Simulation summary

| crystal | case | method | remark | log10 of the forward reaction rate per site in s⁻¹ at unit coverages and 200 °C | log10 of the forward reaction rate per site in s⁻¹ at unit coverages and 300 °C | log10 of the forward reaction rate per site in s⁻¹ at unit coverages and 400 °C | 300 °C reverse rate constant per site at unit coverages, log10(k/s⁻¹) |
|---|---|---|---|---|---|---|---|
| the reaction Al(CH3CH(CH2)CH3)3* + Ni(tmeda)Cl2* → Al(CH3CH(CH2)CH3)3Cl* + Ni(tmeda)Cl* on Al-terminated NiAl(100) | tmeda: tetramethylethylenediamine | harmonic transition-state theory on rev-vdW-DF2 | this method missed its lab check on barriers; only an estimate, as no saddle converged | -1.3 | 1.4 | 3.4 | 1.7 |